According to r2SCAN, CdAgCuGeS2Te2 (No. 5) has a lowest Γ-point phonon frequency excluding acoustic modes (imaginary reported as negative) of 29.11 cm^-1.
According to r2SCAN, RbCaH3 (Pm-3m) has a lowest Γ-point phonon frequency excluding acoustic modes (imaginary reported as negative) of 105.9 cm^-1.
At the PBEsol level, PdIn2 (I4/mcm) (+1.6% biaxial strain in the (100) plane) shows a lowest Γ-point phonon frequency excluding acoustic modes (imaginary reported as negative) of 74.61 cm^-1.
At the PBEsol level, SnCuRhTi (No. 216) shows a lowest Γ-point phonon frequency excluding acoustic modes (imaginary reported as negative) of 108.4 cm^-1.
At the r2SCAN level, ZnS (P3m1) (+2.4% biaxial strain in the (0001) plane, other dimensions held) shows a lowest Γ-point phonon frequency excluding acoustic modes (imaginary reported as negative) of 34.46 cm^-1, a relative permittivity εr (electronic contribution, averaged over directions) of 5.409, a static refractive index n(0) averaged over directions of 2.326 and a linear birefringence (e-ray index minus o-ray index) of -0.011. When unstrained ZnS (phase not stated) is measured, the electronic permittivity is 5.13 and the refractive index is 2.356 (Ag-activated). When unstrained ZnS (wurtzite, P63mc) is measured, the size of the birefringence is 0.02.
At the PBEsol level, AlInPAs (No. 160) ((0001) plane strained biaxially by -1%) shows a lowest Γ-point phonon frequency excluding acoustic modes (imaginary reported as negative) of 58.74 cm^-1, an orientation-averaged phonon thermal conductivity at room temperature of 31.08 W/mK, a lattice thermal conductivity perpendicular to the c axis at room temperature of 32.84 W/mK, a phonon thermal conductivity along the c-axis at room temperature of 27.57 W/mK and a lattice thermal conductivity (κxx + κyy + κzz)/3 at room temperature with one isotope per element of 31.16 W/mK.
According to PBEsol, AlIn2AsSb2 (No. 156) ((0001) plane strained biaxially by +1%) has a lowest Γ-point phonon frequency excluding acoustic modes (imaginary reported as negative) of 24.33 cm^-1.
According to r2SCAN, Be4Na4AsP3 (No. 44) has a lowest Γ-point phonon frequency excluding acoustic modes (imaginary reported as negative) of 91.15 cm^-1.
According to HSE06, SnFCl (No. 129) has a lowest Γ-point phonon frequency excluding acoustic modes (imaginary reported as negative) of -95.75 cm^-1.
At the r²SCAN+D3(BJ) level, CdSn3O4 (Amm2) (+1% biaxial strain in the (001) plane) shows a lowest Γ-point phonon frequency excluding acoustic modes (imaginary reported as negative) of 75.09 cm^-1.
At the r2SCAN level, Al4GaP2As3 (No. 119) (+1.5% uniaxial deformation along [110]) shows a lowest Γ-point phonon frequency excluding acoustic modes (imaginary reported as negative) of 78.55 cm^-1, a relative permittivity εr (electronic contribution, averaged over directions) of 8.308 and a static refractive index n(0) averaged over directions of 2.882.
According to PBEsol, SrLi2O2 (No. 164) has a lowest Γ-point phonon frequency excluding acoustic modes (imaginary reported as negative) of 194.1 cm^-1, a relative permittivity εr (electronic contribution, averaged over directions) of 3.471, a static refractive index n(0) averaged over directions of 1.863 and a linear birefringence (e-ray index minus o-ray index) of -0.036.
According to r2SCAN, hcp silver (No. 194) ((11-20) plane strained biaxially by -1%) has a lowest Γ-point phonon frequency excluding acoustic modes (imaginary reported as negative) of 64.74 cm^-1.
At the HSE06 level, Hf2MgB6 (No. 191) shows a lowest Γ-point phonon frequency excluding acoustic modes (imaginary reported as negative) of 173.2 cm^-1.
At the MACE-MPA-0 (machine-learned potential) level, Ti2VSi2 (P4/mbm) (-0.5% uniaxial strain along [110]) shows a lowest Γ-point phonon frequency excluding acoustic modes (imaginary reported as negative) of 120.3 cm^-1.
At the SevenNet-0 (machine-learned potential) level, HfSi2C3 (No. 44) shows a lowest Γ-point phonon frequency excluding acoustic modes (imaginary reported as negative) of 145.4 cm^-1.
At the SG4 level, NiZrGe half-Heusler shows a lowest Γ-point phonon frequency excluding acoustic modes (imaginary reported as negative) of 220.2 cm^-1 and a linear birefringence (e-ray index minus o-ray index) of 0.000.
At the r2SCAN level, La3CdO (No. 221) (-1% uniaxial deformation along [110]) shows a lowest Γ-point phonon frequency excluding acoustic modes (imaginary reported as negative) of 62.51 cm^-1.
According to PET-OMat-S (machine-learned potential), Ni3Ba (No. 166) (-1% uniaxial deformation along [0001]) has a lowest Γ-point phonon frequency excluding acoustic modes (imaginary reported as negative) of 50.50 cm^-1.
At the PBEsol level, Cu3Au-type Ir3V shows a lowest Γ-point phonon frequency excluding acoustic modes (imaginary reported as negative) of 123.7 cm^-1.
According to HSE06, Zr2AgAuZn2 (P-6m2) has a lowest Γ-point phonon frequency excluding acoustic modes (imaginary reported as negative) of 81.38 cm^-1.
According to Stillinger-Weber (force field), Cd3ZnSeTe3 (Cm) has a lowest Γ-point phonon frequency excluding acoustic modes (imaginary reported as negative) of 57.57 cm^-1.
According to PBEsol, MgSeO4 (magnesium selenate) (No. 82) ((001) plane strained biaxially by +0.75%) has a lowest Γ-point phonon frequency excluding acoustic modes (imaginary reported as negative) of 94.15 cm^-1, a relative permittivity εr (electronic contribution, averaged over directions) of 2.196, a static refractive index n(0) averaged over directions of 1.482 and a linear birefringence (e-ray index minus o-ray index) of 0.004.
At the SevenNet-l3i5 (machine-learned potential) level, InSeO3F (No. 11) shows a lowest Γ-point phonon frequency excluding acoustic modes (imaginary reported as negative) of 55.81 cm^-1.